Computed values

According to PBEsol on rescaled r2SCAN geometries, a free-standing 2.27 nm thick (111) film of Cu [Fm-3m, #225] (11-layer slab at 300 K, current in the [1-21] direction) (remark: not checked against measurements) has a ballistic conductance per width (Fermi level shifted by -0.2 eV) of 31.7 G₀/nm, a ballistic conductance per width (Fermi level shifted by -0.1 eV) of 32.0 G₀/nm, a ballistic conductance per width (Fermi level shifted by +0.1 eV) of 32.6 G₀/nm and a ballistic conductance per width (Fermi level shifted by +0.2 eV) of 32.5 G₀/nm.

At the DFT-HSE06 level, F on O's site in a stack of monoclinic HfO2(010) between TiN(001) electrodes (4.4 Å from the electrode's outer plane at interface 1, in the monoclinic HfO2, at a site bonded to 3 Hf, 9.4×10¹³ per cm²) (remark: one site in one model; includes another atom's leaving its site) shows a number of Bader electrons that the electrode gains from the defect of 0.52, a length of the F atom's shortest bond, to Hf of 2.17 Å and a Bader charge of the F atom of -0.82 e.